Crystal & Symmetry & Case & Theory & Remark & Result \\
\hline
tetragonal SnLaSe(100) slab & P4/nmm, no. 129 & 8.4 Å film & BEEF-vdW & doubtful: it includes the strain energy of another functional's geometry & E_surf 0.82 J m-2 \\
cubic SnInLaCa & F4̄3m, no. 216 & neutral calcium-on-tin antisite defect (CaSn), 32-atom cell, from the pure elements & PET-MAD-S 1.6 (machine-learned potential) & - & E_form 0.96 eV \\
orthorhombic NiCo₃Pt₄Mn & Imm2, no. 44 & - & r2SCAN meta-GGA & - & theoretical VBM–CBM gap 0.00 eV \\
hexagonal GaAl₃BaO₇ & P6₃, no. 173 & - & GGA-PBEsol & - & conduction-band effective mass 0.39 m_0 \\